Task: estimate the r2SCAN+rVV10//rev-vdW-DF2 result for the Langmuir–Hinshelwood step Al(CH₃)₃I* + MoO₂I* → Al(CH₃)₂I* + MoO₂(CH₃)I* on Mo(110) (remark: the same calculation in rev-vdW-DF2 missed its lab check; an adsorbate has partly split; a pose with a barely broken bond is lower; a bond is so stretched that an adsorbate may be little more than its pieces; close to its periodic image, so may depend on the cell's size; the path may rise further; the barrier may be far too high, as the path may not begin at the reactant's lowest pose; only an estimate, as no saddle converged; a reactant or product has no intact minimum).
Answer: activation energy E_a (reference: reactants adsorbed separately) 0.32 eV

Task: estimate the optB88-vdW//rev-vdW-DF2 result for the reaction Rh(C2H4)2(Cp)* + O* → Rh(cyclo[CCHCHCHCH])(C2H4)2* + OH* on Rh(211) (remark: the same calculation in rev-vdW-DF2 missed its lab check).
Answer: activation energy E_a (reference: reactants adsorbed separately) 1.55 eV

Task: estimate the RPBE//rev-vdW-DF2 result for CHCHCH(O)CHCCC* + O* -> CCHCH(O)CHCCC* + OH* on Ru (10-11) (remark: a much lower path may exist).
Answer: activation energy E_a (reference: reactants adsorbed separately) 1.56 eV

Q: What does optB88-vdW//rev-vdW-DF2 give for the reaction CH3CHC(O)CHCHCHC* + O* → CH3CHC(O)CCHCHC* + OH* on Ir(111) (remark: the same calculation in rev-vdW-DF2 missed its lab check)?
A: The activation energy E_a (reference: reactants adsorbed separately) is 1.20 eV.